Calculated properties

Formula	Symmetry	Functional	Result
CuBiBaTe$_3$	Cmcm	r2SCAN+rVV10	atomic volume 31.6 Å³ per atom
SrZrSe$_3$ (strontium zirconium selenide)	Pnma	HSE06 hybrid DFT	theoretical smallest valence-to-conduction band separation at the same k-point 0.75 eV
Ta6Co7	R-3m	GGA-PBE	incompressibility 233 GPa
AlInBeS$_4$	Pnma	r2SCAN meta-GGA	ΔE$_f$ -1.06 eV/atom
TaCoKCl$_7$	P4$_2$/mmc	r2SCAN+rVV10	atomic volume 23.8 Å³ per atom
PbPd$_2$Y$_2$	P4/mbm	r2SCAN meta-GGA	modulus of rigidity 30 GPa; modulus of elasticity 80 GPa
AuCaAs	I4$_1$md	HSE06 hybrid DFT	theoretical E$_g$ 0.00 eV
GaCuNi$_3$Mn	C2	r2SCAN meta-GGA	ΔE$_f$ -0.19 eV/atom
ThCr2Si2-type LuIr2Si2	I4/mmm	r2SCAN meta-GGA	ΔE$_f$ -1.12 eV/atom
Ni$_3$Ca$_2$O$_8$	R$\bar{3}$m	r2SCAN+rVV10	ΔE$_f$ -1.71 eV/atom
Y4AsP2	C2/c	HSE06 hybrid DFT	theoretical E$_g$ 0.00 eV
Ni$_3$HgSbO$_8$	R$\bar{3}$m	r2SCAN+U	atomic volume 14.3 Å³ per atom